Formula & Symmetry & Case & experimental value & Method & Result \\
\hline
In3AlSb2As2 & Pm, #6 & - & - & PBEsol & density 5.301 g/cm³; mean distance to the nearest neighbour 2.602 Å; lattice constant a 6.203 Å; lattice constant b 4.396 Å; lattice constant c 8.786 Å; β of the conventional cell 90.18 ° \\
BiSnSbTe4 & - & ultrathin sheet & - & PBEsol & calculated smallest direct gap 0.813 eV \\
NbV2TiO8 & Cmmm, #65 & - & - & PBEsol & density of states within about 0.4 eV of the Fermi level 0.449 states/eV per atom; spin polarisation near the Fermi level 90.60 %; largest spin moment on one atom 1.317 μB \\
Li2MnV3O8 & P63mc & - & - & PBEsol & largest spin moment on one atom 4.059 μB \\
W3Ge2Si4 & Cm & +0.75% biaxial strain in the (001) plane & - & r2SCAN & density of states within about 0.2 eV of the Fermi level 0.097 states/eV per atom; energy relative to the unstrained cell 2.429 meV/atom; mean in-plane stress, positive in tension 3.718 GPa \\
AlScN2 & R-3m, #166 & - & - & PBEsol & elastic constant C33 510.7 GPa; elastic constant C44 143.9 GPa; Poisson's ratio (Hill average) 0.220; longitudinal speed of sound in a polycrystal 10.25 km/s; transverse speed of sound in a polycrystal 6.137 km/s; elastic Debye temperature 946.0 K \\
ZnMgO2 & P-6m2, #187 & uniaxial [0001] strain of +1.6%, laterally clamped & Mg0.5Zn0.5O (alloy): band gap 4.5 eV (film) & PBEsol & calculated band gap 1.17 eV \\
Ni2CoPtSi4 & Pm, #6 & - & - & MACE-MPA-0 (machine-learned potential) & bulk modulus 174 GPa \\